## Mo(110) bearing 0.9 terrace Br per nm², etch step *Mo + *Br → MoBr(g) (the Mo is an adatom, and takes Br from the terrace), cell area 1.12 nm²
rev-vdW-DF2//r2SCAN+rVV10 results
remark: not checked against measurements; the open-shell product is less sure
ΔE$_{r}$ for forming the separated products: 6.22 eV
energy to desorb the gaseous product: 5.77 eV

## amorphous mixed oxide of indium, gallium and zinc in the atomic proportions 5:1:3, Ga atom (neighbours O at 1.82, 1.83 and 1.86 Å; nearest metal Zn at 2.84 Å; 1.65 Å from the defect) with the most spin in its sphere at an O vacancy (charge +1; the missing O was bonded to 1 In, 1 Ga and 1 Zn; nearest metals Ga at 1.6 Å, Zn at 1.7 Å, In at 2.3 Å, Zn at 3.4 Å and In at 3.5 Å)
HSE06 on r2SCAN geometries results
remark: not checked against measurements; a learned potential made the glass; it may ionize in a larger cell; this method's Ga and In couplings were 30 to 70% too small in two measured radicals; the isotropic part lacks core polarization; this form is never the stable one in HSE06
a$_{iso}$ for ⁶⁹Ga: 1205 MHz
gallium-69 principal hyperfine value of least magnitude: 1140 MHz
principal ⁶⁹Ga HFCC (middle in magnitude): 1142 MHz
principal value of A(⁶⁹Ga) with the largest magnitude: 1334 MHz

## Sr-doped m-HfO$_{2}$ (P21/c), 3.12 cat% Sr, with 1.56% compensating O vacancies, stress-free, Hf$_{31}$SrO$_{63}$ SQS supercell, one configuration
r2SCAN+rVV10 results
average Bader charge per Sr atom: 1.59 e
average Bader charge per Hf atom: 2.72 e
average Bader charge per O atom: -1.36 e

## β-Si$_{3}$N$_{4}$ [P6$_{3}$/m, no. 176], carbon–boron complex (C$_{N}$–B$_{Si}$), lowest-energy configuration for each charge state
HSE06 results
remark: the supercell may bias an open shell's anisotropy; not checked against measurements
thermodynamic transition level ε(0/-1) relative to the valence band maximum at a hydrostatic volumetric strain of -1.5%: 1.766 eV
thermodynamic transition level ε(0/-1) relative to the valence band maximum at a hydrostatic volumetric strain of +1.5%: 1.632 eV
ε(0/-1) − E$_{VBM}$ at -2% biaxial (001) strain: 1.596 eV
ε(0/-1) − E$_{VBM}$ at +2% biaxial (001) strain: 1.853 eV
(0/-1) charge transition level above the VBM at -1% strain under uniaxial stress along [100], most favorable defect orientation: 1.675 eV
(0/-1) charge transition level above the VBM at +1% strain under uniaxial stress along [100], most favorable defect orientation: 1.717 eV

## bare Cu(111) substrate, ordered monolayer of the carboxylic acid C12H24O2 (R-COOH → RCOO* + ½ H2, R = undecyl), coverage 5.21 molecules nm⁻², 2 per surface cell
r2SCAN+rVV10 on rev-vdW-DF2 geometries results
remark: this kind of calculation missed its lab check; such changes were mostly too negative
WF shift vs. uncoated substrate: -1.07 eV

## hydroxylated rutile SnO2(110), with 4.7 terminal OH and 4.7 bridging OH per nm², full inhibitor layer of (dimethylamino)trimethylsilane (bound by SiMe3(NMe2) + H* → SiC3H9* + C2H7N), A = 1.29 nm², θ = 2.3 molecules nm⁻²
r2SCAN+rVV10 results
remark: this layer may not form
mean surface-adsorbate Si-O bond length: 1.66 angstrom
average Bader partial charge of the largest surface-bound fragment of a molecule: 0.85 e
difference in cell dipole moment, inhibited minus uninhibited surface (positive if its positive end points outward): 0.13 e Å

## gaseous Rh(PF3)4, name: tetrakis(trifluorophosphine)rhodium
binary-encounter-Bethe (BEB) theory on Hartree-Fock orbitals with an ωB97M-V threshold results
remark: not checked against measurements; Hartree-Fock's electronic state may differ from DFT's
total EI cross section (70 eV): 21.8 Å²
total EI cross section (100 eV): 23.5 Å²
total EI cross section (200 eV): 21.6 Å²
total EI cross section (500 eV): 14.3 Å²
total EI cross section (1000 eV): 9.11 Å²

## 3C-SiC [F$\bar{4}$3m, no. 216], hafnium-for-carbon substitution (Hf$_{C}$)
r2SCAN with HSE06 band edges results
remark: a charge may not be stable
maximum stable charge state: 4 e

## the gas-phase dissociation CrBr3⁻ → CrBr2⁻ + Br
ωB97M-V//ωB97X-D3(BJ) results
remark: not checked against measurements
ΔE of dissociation at 0 K: 3.36 eV

## H interstitial near the SiO$_{2}$/Si(001) interface (model 2), interface 2, 0.4 Å deep in Si, 2 bonded Si neighbours when charged +1, 1 when charged -1
HSE06 results
remark: one site in one model; a metastable level; this method missed its lab check; includes rebonding
vertical transition level relative to the Si valence band maximum, q = 0 → -1: 1.15 eV
Franck-Condon shift in the final state of the 0 → -1 charge transition: 0.36 eV
vertical transition level relative to the Si valence band maximum, q = -1 → 0: 0.36 eV
Franck-Condon shift in the final state of the -1 → 0 charge transition: 0.43 eV
mass-weighted atomic displacement on charge capture or emission, ΔQ (0/-1): 2.4 amu^½ Å

## H-terminated Si(110) (one H per surface Si atom), etch step (*Si)(*SiH)2SiCl + HCl(g) → (*Si)(*SiH)SiCl2 + *SiH2 (HCl breaking the Si-Si chain bond), in-plane cell area of 1.25 nm²
HSE06-D3(BJ)//r2SCAN+rVV10 with a ωB97M-V cluster correction results
remark: not checked against measurements
adsorption energy of the pre-reaction complex (negative if exothermic): -0.19 eV
E(product) − E(separated reactants): 0.76 eV

## HfSiO$_{4}$ [I4$_{1}$/amd, no. 141], magnesium interstitial (Mg$_{i}$)
HSE06 results
remark: this charge state isn't settled
Mg–O nearest-neighbour bond length for charge -2: 1.97 angstrom